Within ωB97M-V//r2SCAN+rVV10, the reaction Y* + 3 F* + 2 SiBr4(g) → Y vacancy + YFBr2(g) + 2 SiFBr3(g) at a top Y atom (originally bonded to 8 F) on (010) YF3 (1.66 nm² cell) (remark: r2SCAN+rVV10 missed its lab check on which materials etch) is found to have an overall ΔE per removed atom of 5.52 eV.

Within PBEsol on r2SCAN geometries, phosphorus on the platinum sublattice at the γus configuration for (111) slip by 1/6[11-2] in Pt [Fm-3m, cubic] (remark: not checked against measurements; a lower structure may be missing) is found to have a segregation energy at the site closest to the fault plane (negative = bound) of -0.241 eV.

An O atom (in HO4Ru; bonded to H and Ru; accepting an H bond from O) of reacted RuO4 (turned into HO4Ru (with H from the slab, on Ge)) on Ge(100)-(2×1):H,OH with one of each on every dimer and all OH along the same edge of the row (coverage 0.78 per nm²) was studied in PBEsol ΔSCF on r2SCAN+rVV10 geometries (remark: its lab check passed, but had no case like this; other products may be lower), where its EB(O 1s) (adsorbate-free surface E_vac = 0, calibrated to one experimental line) equals 535.99 eV.

the 3C polytype of SiC (F-43m) with beryllium substituting for 3.12% of the silicon at a dopant density of 1.5×10²¹ cm⁻³ (periodic array of neutral dopants, at the undoped r2SCAN lattice, site symmetry 3m, no spin-orbit coupling) was studied in LAK on r2SCAN geometries (remark: not checked against measurements; another form is close in energy, and other methods may prefer it), where its total magnetic moment per dopant equals 0.86 μB, its magnetisation projected onto the Be atom equals 0.03 μB and its magnetic moment on the neighbours of Be equals 0.37 μB.

Within DFT-r2SCAN, the symmetric [1-210]-tilt grain boundary on (10-15) in hcp Ru (pulled along its normal at 0 K with the lateral lattice held, 60-site bicrystal 2.7 Å across at its narrowest with boundaries 12 Å apart, 450 eV cutoff) is found to have a mean lateral stress σ_lat at the normal-stress peak, tension positive of 13.3 GPa and a boundary-plane shear stress at maximum normal stress of 0.0 GPa.

Within LAK on r2SCAN geometries, an O atom (bonded to 4 Zn; 3.42 Å from the defect) at an O vacancy (charge 0; the missing O was bonded to 2 In and 2 Zn; nearest metals In at 1.3 Å, Zn at 2.1 Å, In at 2.4 Å, Zn at 3.1 Å and Zn at 3.1 Å) in amorphous In-Ga-Zn oxide (In:Ga:Zn = 2:1:3) (remark: such values missed their lab check; a learned potential made the glass) is found to have a nuclear quadrupole coupling constant C_Q of ¹⁷O of 2.45 MHz.

F-43m GaP containing 3.9×10²⁰ cm⁻³ of C_Ga defects (1.56% of Ga sites) (periodic array of neutral dopants, at the undoped r2SCAN lattice, no spin-orbit coupling) was studied in LAK on r2SCAN geometries (remark: not checked against measurements; one dopant per cell can't show mixed charge states), where its number of mobile carriers per dopant in the bands of the host equals 0.00.

Within DFT-HSE06, threefold-coordinated Ge (three Ge neighbours) with added OH, close to the interface of GeO2 on Ge(001) (1.4 Å into the Ge from interface 2) (remark: one site in one model; the passivant also bonds to other atoms; its depth differs with its charge) is found to have an integrated spin density in charge state 0 of 0.00 μB.

substitutional Cl on the O site in amorphous In-Ga-O (In:Ga = 1:5) (mean over sites, Fermi level at the conduction band minimum, against ½Cl2 and ½O2) was studied in DFT-HSE06 (remark: a learned potential made the glass; not checked against measurements), where its E_f (q = +1) equals 2.49 eV.

A surface O atom (bonded to Si, and to Al of the adsorbate; 0.4 Å below the adsorbate-free surface's top heavy atom) beside the adsorbed product of the step O-H* + (O)2AlMe* → (O)3Al* + CH4 (earlier: AlMe3 monomer binds at O-H and loses Me as CH4, then the grafted group loses Me as CH4 to another O-H) on a-SiO2 functionalized with OH at 4.1 groups/nm² (coverage 0.69 per nm²) was studied in r2SCAN ΔSCF on r2SCAN+rVV10 geometries (remark: its lab check passed, but had no case like this; one small patch, and a learned potential made the glass; the surface is metastable, as it has a lower form; the product may have lower forms), where its EB(O 1s) (adsorbate-free surface E_vac = 0, calibrated to one experimental line) equals 537.36 eV, its ΔEB(O 1s) relative to the substrate line equals -0.85 eV, its O 1s initial-state shift vs. the substrate line equals -1.04 eV and its final-state contribution to the O 1s core-level shift relative to the substrate peak equals 0.19 eV.

Within RPBE at r2SCAN's lattice, the La–H complex (La_Hf–H_i) in hafnon (HfSiO4) (charge 0, C1 symmetry, local vibrational mode: the highest of 4, mainly a stretch of O-H) (remark: rough, as the stretch pulls hard on its neighbours) is found to have a harmonic frequency calculated in the 96-atom host supercell with one k-point of 2919 cm^-1.

Within RPBE, W adatom (single) on W(110), top layer W_3Mo in composition (remark: the same calculation in r2SCAN+rVV10 missed its lab check on metal adatoms; the added element's arrangement is assumed) is found to have an adatom binding energy relative to the free atom (negative = bound) of -6.407 eV.